Simulation summary

[Y(HO<sub>2</sub>)<sub>3</sub>(H<sub>2</sub>O)<sub>3</sub>](aq) (roughly capped square antiprismatic, singlet, ligand bound by 3 O and 3 OH, protonated at coordinated O ×3; ligand, in any protonation state: peroxide) was studied in B3LYP-D4/C-PCM with 12 explicit outer waters, where its average Y–O(ligand) bond length equals 2.307 angstrom, its mean bond length from Y to the ligand's OH equals 2.463 Å, its average Y–OH₂ bond length equals 2.415 angstrom, its number of H-bonds donated to outer-shell waters equals 9 and its number of hydrogen bonds accepted from outer-sphere water molecules equals 9.